Calculated properties

Co₃Ge₂SiTi₃ (space group P3, no. 143), Ge-site Ga (Ga_Ge) (next to 6 Co and 3 Ti), 1 of 6 replaced by PET-OMAD-S (machine-learned potential) => substitutional energy 0.54 eV
Hf2CN (space group C2/m) by SevenNet-l3i5 (machine-learned potential) => E_form -1.45 eV per atom
PdPt₇Se₈ (space group Pm, no. 6) by GGA-PBEsol => volume 19.5 Å³/atom
rock-salt AlN(001), thickness t = 6.1 Å by MACE-MPA-0 (machine-learned potential) => E_surf 1.24 J/m^2